First-principles data

According to GGA-PBEsol, wurtzite-type GaN with lutetium substituted on 16.7% of the cation sites (+3% biaxially strained (0001) film, disorder represented by a single Ga₄₀Lu₈N₄₈ SQS, concerted polarization flip through the flat-layered hexagonal structure) (remark: not checked against measurements) has an energy barrier to polarisation reversal, ΔEb of 296.3 meV per formula unit, an E_reversed − E_initial (dopants fixed in place) of 0.1 meV per formula unit and a spontaneous polarisation along c, taken as half the switched charge of 110.0 μC/cm2.

At the GGA-PBEsol level, ZrO₂ in the polar orthorhombic Pca2₁ phase with Y on 6.25% of the cation sublattice, layered by filling adjacent cation planes ⊥ b in turn, and charge-compensating vacancies on 1.56% of O sites (stress-free Zr₃₀Y₂O₆₃ supercell, uniform ferroelectric switching through the tetragonal phase) (remark: not checked against measurements) shows an energy barrier to polarisation reversal, ΔEb of 24.8 meV per formula unit and an E_reversed − E_initial (dopants fixed in place) of 4.4 meV per formula unit.

According to GGA-PBEsol, polar orthorhombic (Pca21) ZrO2 with Cd on 6.25% of the cation sites and compensating vacancies on 3.12% of the O sites (stress-free, one quasi-random Zr30Cd2O62 cell, uniform polarization reversal with the polar and spacer layers swapping roles) (remark: not checked against measurements) has an energy barrier to polarisation reversal, ΔEb of 49.2 meV per formula unit, an E_reversed − E_initial (dopants fixed in place) of 40.1 meV per formula unit and a spontaneous polarisation along c, taken as half the switched charge of 48.6 μC/cm2.

According to r²SCAN, polar orthorhombic HfO₂ (space group 29) with cation-site Yb at 6.25% and compensating O vacancies on 1.56% of the O sublattice (no applied stress, Hf₃₀Yb₂O₆₃ quasirandom supercell (one configuration), homogeneous reversal via polar-spacer layer interchange) (remark: not checked against measurements; another path to the same state is lower) has an energy barrier to polarisation reversal, ΔEb of 71.9 meV per formula unit.

According to GGA-PBEsol, polar orthorhombic Hf₀.₅Zr₀.₅O₂ (space group 29) with cation-site Mg at 3.12% and compensating O vacancies on 1.56% of the O sublattice ((001) film, -3% biaxial strain, Zr₁₆Hf₁₅MgO₆₃ SQS cell, homogeneous polarization switching via Pbcm with O crossing the cation planes) (remark: not checked against measurements) has an energy barrier to polarisation reversal, ΔEb of 101.9 meV per formula unit, an E_reversed − E_initial (dopants fixed in place) of 0.7 meV per formula unit and a spontaneous polarisation along c, taken as half the switched charge of 64.7 μC/cm2.

At the HSE06 on r2SCAN+rVV10 geometries level, wurtzite AlN with Mg on 16.7% of the cation sites and Zr on 16.7% of the cation sites (stress-free, one quasi-random Al32Mg8Zr8N48 cell, lowest unconstrained path found for polarization reversal in 48 formula units) (remark: not checked against measurements) shows an energy barrier to polarisation reversal, ΔEb of 57.1 meV per formula unit.

According to HSE06 on r2SCAN+rVV10 geometries, polar orthorhombic (space group No. 29) ZrO₂ co-substituted with Y (12.5% of cation sites) and Ti (6.25% of cation sites) plus compensating O-site vacancies (3.12% of O sites) (0 GPa, one Zr₂₆Y₄Ti₂O₆₂ quasirandom supercell, spatially uniform +P to −P switching, cross-plane oxygen motion through Pbcm) (remark: not checked against measurements; the polar phase is strongly distorted) has an energy barrier to polarisation reversal, ΔEb of 145.1 meV per formula unit.

At the GGA-PBEsol level, Pca2₁ ZrO₂ with 3.12% Ti on the cation sites (cell relaxed to zero stress, single Zr₃₁TiO₆₄ SQS, lowest-energy polarization inversion path found with no imposed uniformity, 32 f.u.) (remark: not checked against measurements; its saddle is one of uniform reversal) shows an energy barrier to polarisation reversal, ΔEb of 36.1 meV per formula unit.

At the r2SCAN+rVV10 level, polar orthorhombic (Pca21) HfO2 with La on 12.5% of the cation sites and W on 6.25% of the cation sites (stress-free, one quasi-random Hf26La4W2O64 cell, lowest unconstrained path found for polarization reversal in 32 formula units) (remark: not checked against measurements; the saddle is unconfirmed; may be too low) shows an energy barrier to polarisation reversal, ΔEb of 23.2 meV per formula unit.

At the r²SCAN level, Pca2₁ Hf₀.₅Zr₀.₅O₂ with 6.25% Ge on the cation sites ((001) film, -1% biaxial strain, Hf₁₅Zr₁₅Ge₂O₆₄ SQS cell, homogeneous polarization switching via the tetragonal phase) (remark: not checked against measurements) shows an energy barrier to polarisation reversal, ΔEb of 37.5 meV per formula unit, an E_reversed − E_initial (dopants fixed in place) of 10.4 meV per formula unit and a spontaneous polarisation along c, taken as half the switched charge of 46.4 μC/cm2.

According to r²SCAN, polar orthorhombic ZrO₂ (space group 29) with cation-site Ga at 12.5% and compensating O vacancies on 3.12% of the O sublattice (0 GPa, one Zr₂₈Ga₄O₆₂ quasirandom supercell, spatially uniform +P to −P switching, cross-plane oxygen motion through Pbcm) (remark: not checked against measurements; the polar phase is strongly distorted; includes an atom's hop to another site) has an energy barrier to polarisation reversal, ΔEb of 152.6 meV per formula unit, an E_reversed − E_initial (dopants fixed in place) of 22.0 meV per formula unit and a spontaneous polarisation along c, taken as half the switched charge of 78.6 μC/cm2.

At the GGA-PBEsol level, wurtzite-type AlN with boron substituted on 4.17% of the cation sites ((0001) film under +2% biaxial strain, one quasirandom Al₄₆B₂N₄₈ supercell, lowest of the unconstrained polarization-reversal paths found, 48 f.u. reversed) (remark: not checked against measurements) shows an energy barrier to polarisation reversal, ΔEb of 76.5 meV per formula unit.

At the r2SCAN+rVV10 level, wurtzite Al₀.₇₅Sc₀.₂₅N with 8.33% Zn and 8.33% Si on the cation sublattice (cell relaxed to zero stress, single Al₂₈Sc₁₂Si₄Zn₄N₄₈ SQS, lowest-energy polarization inversion path found with no imposed uniformity, 48 f.u.) (remark: not checked against measurements) shows an energy barrier to polarisation reversal, ΔEb of 69.1 meV per formula unit.

At the HSE06 on r2SCAN+rVV10 geometries level, polar orthorhombic ZrO₂ (space group 29) with cation-site Bi at 12.5% and compensating O vacancies on 3.12% of the O sublattice (cell relaxed to zero stress, single Zr₂₈Bi₄O₆₂ SQS, lowest-energy polarization inversion path found with no imposed uniformity, 32 f.u.) (remark: not checked against measurements) shows an energy barrier to polarisation reversal, ΔEb of 77.0 meV per formula unit.

At the r²SCAN level, polar orthorhombic Hf₀.₅Zr₀.₅O₂ (space group 29) with cation-site Be at 3.12% and compensating O vacancies on 1.56% of the O sublattice (fully relaxed, one Zr₁₆Hf₁₅BeO₆₃ SQS, uniform switching through the tetragonal P4_2/nmc structure) (remark: not checked against measurements) shows an energy barrier to polarisation reversal, ΔEb of 40.7 meV per formula unit, an E_reversed − E_initial (dopants fixed in place) of 18.1 meV per formula unit and a spontaneous polarisation along c, taken as half the switched charge of 45.2 μC/cm2.

At the GGA-PBEsol level, wurtzite-type AlN (uniform switching path through layered-hexagonal, (0001) film, ε_biax = +1%) (remark: not checked against measurements) shows an energy barrier to polarisation reversal, ΔEb of 321.0 meV per formula unit.